First-principles data

r2SCAN+rVV10 run on α-cristobalite SiO2(101) with 4.9 single silanols per nm², reaction O-Sn(tBu)(NMe2)2* + H2O → O-Sn(tBu)(NMe2)(OH)* + HNMe2 (co-reactant's ligand exchange; following O-H* + Sn(tBu)(NMe2)3 → O-Sn(tBu)(NMe2)2* + HNMe2; the grafted Sn is bonded to one O of the surface), 1.63 nm² cell (remark: charges from the smooth valence density) finished: Bader charge of the reacting Sn atom at the transition state = 1.99 e, Bader charge of the reacting N atom at the transition state = -1.24 e